Fe$_{3}$AsO$_{7}$ (R3m), AFM, alternating (0001) planes; PBE; volume 12.4 Å^3/atom